First-principles data

formula, space group, method, average Bader volume per Cu atom [Å³], average Bader volume per Mn atom [Å³], average Bader volume per Te atom [Å³], average Bader volume per O atom [Å³]
Cu3Mn3Te2O16, Cm, r2SCAN+U, 8.5, 6.8, 8.9, 12.7